First-principles data

## CoAgCu5 [R3m], (11-20) surface, 5.2 Å film
EAM (force field) results
surface energy: 1.6 J/m²

## H2VSeO5 [P-1]
PBEsol+DMFT results
largest lasting moment of a d shell in the paramagnet: 1.043 μB
largest instantaneous moment of a d shell: 1.605 μB

## YCuOSe [P4/nmm], Zn substituting for Cu, 1 in 8
r2SCAN results
lattice constant a: 3.883 Å
lattice constant c: 8.851 Å
mean distance from the doped site to its 8 nearest neighbours: 2.686 Å
change in volume per atom: 1.894 %

## ordered CuInTe₁.₅S₀.₅ [C2]
HSE06 results
formation energy: -0.5 eV per atom